First-principles data

With r²SCAN, we obtain for a Ga atom (neighbours O at 1.79, 1.85, 1.87 and 1.89 Å; nearest metal Zn at 3.12 Å; 4.51 Å from the defect) at an O vacancy (charge +1; the missing O was bonded to 1 In, 1 Ga and 2 Zn; nearest metals Ga at 1.9 Å, In at 2.2 Å, Zn at 2.4 Å, Zn at 2.6 Å and Ga at 3.4 Å) in amorphous InGaZnO4 (cooled at 270 K/ps) (remark: a learned potential made the glass; this form is never the stable one in HSE06) a s-orbital spin population in the atom's PAW sphere of 0.003 electrons, a p-orbital spin population in the atom's PAW sphere of 0.003 electrons and a d-orbital spin population in the atom's PAW sphere of 0.001 electrons.